an O vacancy near the interface of nitrided SiO2 on the polar faces of 4H-SiC, 0.4 Å into the amorphous SiO2 from interface 1, the Si face, (0001), of 4H-SiC against nitrided SiO2, total charge 0, reaction: Si-Si + H2 → Si-H + H-Si by r2SCAN + transition-state theory with a kT/h prefactor (remark: one path at one site in one model; may include a change elsewhere in the stack; not checked against measurements) -> log10 kf (kf in s⁻¹, ZPE-corrected) at 125 °C -10.9, log10 kf (kf in s⁻¹, ZPE-corrected) at 400 °C -0.9, log10 kr (s⁻¹, ZPE-corrected, T = 125 °C) -13.4, log10 kr (s⁻¹, ZPE-corrected, T = 400 °C) -2.4
the reaction Ru(CH2CHCHCH2)(PhEt)(g) + 12 O2(g) → Ru(s) + 12 CO2(g) + 8 H2(g), PhEt: ethylbenzene by RPBE//rev-vdW-DF2 (remark: this method missed its lab check, putting depositions too far uphill) -> ΔEel for the reaction -47.05 eV, ΔG_rxn (200 °C, each gas at 1 bar) -51.88 eV, ΔG_rxn (300 °C, each gas at 1 bar) -52.66 eV, ΔG_rxn (400 °C, each gas at 1 bar) -53.46 eV